DFT results

HSE06 gives monoclinic Cu$_{2}$ZnSnSeTe$_{3}$ [No. 8] (biaxially strained by +3% in the (001) plane, cell otherwise fixed) (remark: doubtful) a calculated direct band gap of 0.452 eV.
PBEsol predicts that trigonal MgZn$_{5}$S$_{2}$Te$_{4}$ [No. 156] has a C$_{13}$ of 32.15 GPa, a C$_{33}$ of 102.1 GPa, a C$_{44}$ of 16.18 GPa, a ν$_{H}$ of 0.322, a v$_{L}$ (polycrystal) of 4.021 km/s and a polycrystalline transverse sound velocity of 2.062 km/s.